DFT results

Au(111) deposited on In₂Ge₂O₇(010); r2SCAN+rVV10 (remark: this method failed a lab check: work of separation); work of separation 1.04 J/m²
crystalline HfC on amorphous HfO2; r2SCAN (remark: a learned potential made the glass); work function of the parted electrode 3.920 eV; unrelaxed work of separation 1.864 J/m²
Se in Al at 600 K; r2SCAN; free energy of segregation to grain boundaries -0.798 eV; segregation energy at the deepest site -1.217 eV; volume added per dissolved atom 5.962 Å³
Tl(101̄1) deposited on MoGe₂(001); r2SCAN+rVV10; work of separation 1.91 J/m²; shortest distance across 2.88 Å; contact potential -0.64 eV
KTa0.5Nb0.5O3/CaHfO3 on LaGa0.25Sc0.75O3(001); a dielectric-dependent hybrid + SOC; hole barrier from the first layer into the second 0.403 eV; calculated first layer's gap 3.253 eV; calculated second layer's gap 6.667 eV
Pd(001)/Mg₂SiO₄(100) (olivine type); r2SCAN+rVV10 with HSE06 band edges; electron barrier 3.99 eV
F-43m CdTe(110) on F-43m InP(110); r2SCAN+rVV10; work of separation 0.50 J/m²; shortest distance across 2.50 Å; interface dipole -0.08 eV
Pnma GdAlO3(110) on R-3m B6O(10-11); r2SCAN+rVV10; work of separation 3.43 J/m²; shortest distance across 1.44 Å; interface dipole -1.76 eV
Ir(111) on IrO2(101) (rutile structure); r2SCAN+rVV10; work of separation 2.70 J/m²; work of adhesion (at most twice the metal's surface energy) 2.70 J/m²; contact angle 94 degrees; spacing 1.71 Å
Pb(001)/MgO(110) (rock salt type); r2SCAN+rVV10; spacing 2.56 Å
P4/nmm HfSiS(001) on Fm-3m HfO2(110); r2SCAN+rVV10 with HSE06 band edges (remark: this method failed a lab check: a barrier's change between two metals on one substrate); electron barrier 3.39 eV; hole barrier 2.04 eV
GaN(0001̄) with a HfN overlayer; r2SCAN with HSE06 band edges (remark: this method failed its lab check); electron barrier 1.05 eV; hole barrier 2.10 eV
crystalline RuTa on amorphous HfO2 with 2 O/nm² between them; r2SCAN (remark: a learned potential made the glass); work function of the parted electrode 4.678 eV; unrelaxed work of separation 3.275 J/m²
P63/mmc Ti(0001) on F-43m AlP(111)A; r2SCAN+rVV10 (remark: this method failed a lab check: work of separation); work of separation 3.27 J/m²
Cr(110)/LaInO₃(001) (orthorhombic perovskite type); r2SCAN+rVV10; spacing 1.17 Å
P63/mmc V2AlC(0001) on Fm-3m ZrC(100); r2SCAN+rVV10; work of separation 3.74 J/m²; shortest distance across 2.08 Å; contact potential 0.72 eV
As_Ge at the Al(001)/Ge(001) interface, incorporated dose: 1.55x10^14 at/cm2; HSE06 (remark: an idealized interface; the same calculation in r2SCAN failed its lab check); shift of the electron barrier (doped less clean) -0.03 eV
a-Al₂O₃ with a crystalline Pt metal gate, with 7 interfacial O atoms per nm²; r2SCAN with HSE06 band edges (remark: a learned potential made the glass; doubtful); hole barrier 1.731 eV
crystalline W3MoN4 on amorphous ZrO2 with 4.5 O/nm² between them; r2SCAN (remark: a learned potential made the glass); work function of the parted electrode 5.930 eV
Dy₂O₃(110)/SiGe(110) interface; r2SCAN+rVV10 with HSE06 band edges (remark: 4f levels left out); valence offset (film less substrate) -4.02 eV; conduction offset (film less substrate) 0.47 eV
SiGe(001) with a V₃Si overlayer; r2SCAN; interface energy 1.06 J/m²
AgNbO₃/BiScO₃ on a (001) BiScO₃ substrate; a dielectric-dependent hybrid + SOC (remark: this method failed a lab check: barrier for electrons); electron barrier from the first layer into the second 1.124 eV
PdGa(100) deposited on LaNbO₄(110); r2SCAN+rVV10 (remark: this method failed a lab check: work of separation); work of separation 0.80 J/m²
W(110) on YVO4(110) (zircon structure); r2SCAN+rVV10; spacing 1.39 Å